Within r²SCAN on HSE06 geometries, a tantalum-for-zirconium substitution complexed with a strontium-for-zirconium substitution in monoclinic ZrO2 [P21/c] (charge 0, spin 1/2, about C1 symmetry, nucleus: Zr with 7 O at 2.04 to 2.31 Å, 3.91 Å from the atom with the most spin) (remark: this charge is never the stable one; the sign means little, as η is near 1) is found to have an e²qQ/h (⁹¹Zr) of 23.0 MHz.
An yttrium-for-hafnium substitution complexed with a tungsten-for-hafnium substitution in ordered Hf0.5Zr0.5O2 [Pc] (polar orthorhombic phase, Hf and Zr in alternate (001) planes, charge 0, spin 1/2, about C1 symmetry, nucleus: Zr with 7 O at 2.03 to 2.27 Å, 3.49 Å from the atom with the most spin) was studied in r²SCAN on HSE06 geometries (remark: not checked against measurements), where its e²qQ/h (⁹¹Zr) equals 23.2 MHz.